Simulation summary

* LaBiFe2O6 (R32), -0.8% biaxial strain in the (0001) plane: GGA-PBEsol strain normal to the (0001) plane 0.731 %
* NbW3S8 (P-6m2), -1.2% biaxial strain in the (0001) plane: PBE+D3(BJ) volume 17.3 Å³/atom
* high-temperature clinoenstatite (magnesium metasilicate), +1% [100] uniaxial strain, lateral dimensions fixed: GGA-PBE calculated band gap 4.51 eV [experiment: unstrained MgSiO3 (enstatite, Pbca): band gap = 8.8 eV (300 K, normal-incidence specular reflectance)]
* PdAu (R3̄m, no. 166), biaxially strained by +0.5% in the (0001) plane: SCAN density of states within about 0.2 eV of the Fermi level 0.609 states/eV per atom, mean Fermi velocity 5.308 10⁵ m/s